## a-Al2O3 (7.2 OH/nm²), reaction [C2H3O2]* + WCl5 → Cl* + [C2H3O2]WCl4* at a full inhibitor layer of acetic acid (bound by AcOH + OH* → C2H3O2* + H2O; 5.4 per nm²), 1.11 nm² cell
optB88-vdW//r²SCAN+rVV10 results
remark: not checked against measurements; from a constrained structure, not a true saddle; one patch of a glass that a learned potential made; the reference layer relaxed to a lower form; the slab has a lower form
transition-state energy (relative to the separated reactants): 0.81 eV
activation barrier (from the adsorbed state): 2.21 eV

## a-SiO2 (4.1 OH/nm²), reaction Ru(tmm)(CO)3 → Ru(tmm)(CO)2* + CO (Ru(tmm)(CO)3 = tricarbonyl(trimethylenemethane)ruthenium) at a full inhibitor layer of (tert-butyl)(dimethylamino)dimethylsilane (bound by SiMe2(tBu)(NMe2) + H* → SiC6H15* + C2H7N; 2.1 per nm²), 1.45 nm² cell
rev-vdW-DF2//r²SCAN+rVV10 results
remark: not checked against measurements; from a constrained structure, not a true saddle; one patch of a glass that a learned potential made; the slab has a lower form
transition-state energy (relative to the separated reactants): 1.69 eV
activation barrier (from the adsorbed state): 2.27 eV
shift of the transition-state energy by the inhibitor (inhibited less uninhibited surface, each at its best site): 0.61 eV

## a-HfO2 (6.7 OH/nm²), reaction [CH3S]* + HfCp(NMe2)3 → NMe2* + [CH3S]Hf(C5H5)(NMe2)2 (HfCp(NMe2)3 = (cyclopentadienyl)tris(dimethylamido)hafnium) at a full inhibitor layer of methanethiol (bound by MeSH + OH* → CH3S* + H2O; 3.3 per nm²), 1.19 nm² cell
ωB97M-V//r²SCAN+rVV10 results
remark: not checked against measurements; from a constrained structure, not a true saddle; one patch of a glass that a learned potential made; the true top may be higher
transition-state energy (relative to the separated reactants): -0.52 eV
activation barrier (from the adsorbed state): 0.65 eV

## clean (0001) facet of Ru, reaction Hf(NEtMe)4 → C12H31HfN4* + H* (by C-H scission; Hf(NEtMe)4 = tetrakis(ethylmethylamido)hafnium) at a full inhibitor layer of bis(dimethylamino)dimethylsilane (bound by SiMe2(NMe2)2 → SiC6H17N2* + ½ H2; 1.9 per nm²), less one molecule per cell,, 1.57 nm² cell
optB88-vdW//r²SCAN+rVV10 results
remark: not checked against measurements
transition-state energy (relative to the separated reactants): -0.62 eV
activation barrier (from the adsorbed state): 0.96 eV
shift of the transition-state energy by the inhibitor (inhibited less uninhibited surface, each at its best site): 2.01 eV
reaction energy (from the separated reactants to the adsorbed products): -1.27 eV

## amorphous Si3N4, surface groups: 4.3 NH2/nm² + 4.3 NH/nm², reaction N-H* + Hf(OtBu)4 → N-Hf(OtBu)3* + tBuOH (Hf(OtBu)4 = tetrakis(tert-butoxo)hafnium) at a full inhibitor layer of acetylacetone (enol) (bound by Hacac + NH2* → C5H7O2* + NH3; 3.4 per nm²), 1.16 nm² cell
optB88-vdW//r²SCAN+rVV10 results
remark: not checked against measurements; from a constrained structure, not a true saddle; its edge-sharing tetrahedra may be unusually reactive; one patch of a glass that a learned potential made; other bonds change too; the slab has a lower form
transition-state energy (relative to the separated reactants): 6.76 eV
shift of the transition-state energy by the inhibitor (inhibited less uninhibited surface, each at its best site): 7.88 eV

## clean (110) facet of W, reaction MoCl5 → MoCl4* + Cl* at a full inhibitor layer of trimethoxy(propyl)silane (bound by Si(nPr)(OMe)3 → SiC5H13O2* + CH2O* + ½ H2; 2.0 per nm²), less one molecule per cell,, 1.48 nm² cell
optB88-vdW//r²SCAN+rVV10 results
remark: not checked against measurements; from a constrained structure, not a true saddle; other bonds change too; the reference layer relaxed to a lower form
transition-state energy (relative to the separated reactants): -5.64 eV
shift of the transition-state energy by the inhibitor (inhibited less uninhibited surface, each at its best site): 0.35 eV

## bare TiN(100) surface, reaction Mo(NtBu)2(NMe2)2 → Mo(NtBu)2(NMe2)* + NMe2* (Mo(NtBu)2(NMe2)2 = bis(tert-butylimido)bis(dimethylamido)molybdenum) at a full inhibitor layer of ethanol (bound by EtOH → C2H5O* + ½ H2; 6.7 per nm²), 1.78 nm² cell
r²SCAN+rVV10 results
remark: not checked against measurements; from a constrained structure, not a true saddle
transition-state energy (relative to the separated reactants): 3.20 eV
activation barrier (from the adsorbed state): 3.85 eV
shift of the transition-state energy by the inhibitor (inhibited less uninhibited surface, each at its best site): 6.23 eV

## bare Cu(111), reaction Ru(EtCp)2 → C14H17Ru* + H* (by C-H scission; Ru(EtCp)2 = bis(ethylcyclopentadienyl)ruthenium) at a full inhibitor layer of pyrrole (bound by pyrrole → C4H4N* + ½ H2; 4.0 per nm²), less one molecule per cell,, 1.48 nm² cell
optB88-vdW//r²SCAN+rVV10 results
remark: not checked against measurements
transition-state energy (relative to the separated reactants): 0.66 eV
activation barrier (from the adsorbed state): 1.91 eV
shift of the transition-state energy by the inhibitor (inhibited less uninhibited surface, each at its best site): 0.48 eV
reaction energy (from the separated reactants to the adsorbed products): 0.32 eV